First-principles data

Q: What does r²SCAN+D3(BJ) give for Y2InGaN4 (Amm2)?
A: The volume per atom is 15.6 Å^3/atom.

Task: estimate the r²SCAN result for HfNb2Si2C5 (R3m).
Answer: volume per atom 13.0 Å^3/atom

Task: estimate the HSE result for AgScGeS4 (I-4).
Answer: volume per atom 25.6 Å^3/atom

Q: What does r²SCAN give for Hg2Zn2S3Te (P3m1)?
A: The volume per atom is 24.7 Å^3/atom.